DFT results

anatase TiO2 (I41/amd), Al on Ti's site next to Y on Ti's site, charge -1, spin 1/2, about Cs symmetry, nucleus: Al with 6 O at 1.85 to 2.03 Å, part of the defect, 2.03 Å from the atom with the most spin
functional: PBEsol on HSE06 geometries
remark: this charge is never the stable one
e²qQ/h of ²⁷Al: -4.59 MHz
N↑ − N↓ in the atom's Voronoi cell: -0.006 electrons